Calculated properties

Formula & Case & Functional & Remark & Minimum Zr–O bond length [Å] & Distance from Zr to its farthest bonded O neighbor [Å] & Distance from surface Zr to the bonded Se atom of the adsorbate [Å] \\
\hline
hydroxylated monoclinic ZrO2(-111), with 4.5 bridging OH per nm² & surface Zr atom (bonded to 6 O, and to Se of the adsorbate; 1.7 Å below the adsorbate-free surface's top heavy atom) beside reacted H2Se (split into HSe (on Zr) and H (on O)), coverage 0.75 per nm² & r2SCAN+rVV10 & other products may be lower & 2.08 & 2.29 & 2.77 \\